1. Ir₃Mg₂Ta (space group No. 65): r2SCAN meta-GGA stiffness coefficient c11 363 GPa, stiffness coefficient c12 100 GPa, stiffness coefficient c13 131 GPa, stiffness coefficient c22 354 GPa, stiffness coefficient c23 136 GPa, stiffness coefficient c33 282 GPa